With r2SCAN, we obtain for Cd3AsBr3 (Pm) a mean electron mass of 0.18 electron masses. Calculations on ordered Mg0.5Zn0.5SnP1.5Sb0.5 (P1, No. 1) with PBEsol yield a mean electron mass of 0.06 electron masses. Calculations on ordered Ga0.75Al0.25P0.25Sb0.75 (Amm2, No. 38) with TASK yield a mean electron mass of 0.06 electron masses. Calculations on Cs2GeClBr5 (I4mm, No. 107) with r2SCAN yield a mean electron mass of 0.47 electron masses. With HSE06, we obtain for ordered NaMgP0.5As0.5 (P4mm, No. 99) a mean electron mass of 0.19 electron masses. Calculations on the strontium calcium selenide Sr2CaSe3 (P-3m1, No. 164) with PBEsol yield a mean electron mass of 0.37 electron masses. With r2SCAN, we obtain for TiPtS2Se2 (C2/m, No. 12) (remark: doubtful: the gap is so narrow that the bands may be inverted) a mean electron mass of 0.45 electron masses. With r2SCAN, we obtain for the lithium strontium gold oxide LiSr2AuO4 (P4/mmm, No. 123) a mean electron mass of 1.01 electron masses. With HSE06, we obtain for the magnesium cadmium zinc sulfide MgCd2Zn3S6 (P3m1, No. 156) a mean electron mass of 0.20 electron masses. With EV93, we obtain for ordered Cd0.25Hg0.25Zn0.5S (R3m, No. 160) a mean electron mass of 0.17 electron masses. Calculations on ordered Rb2NaP0.5As0.5 (P-6m2, No. 187) with r2SCAN yield a mean electron mass of 0.15 electron masses. With r2SCAN, we obtain for ordered Cd0.5Mg0.5S0.75Se0.25 (R3m, No. 160) a mean electron mass of 0.22 electron masses.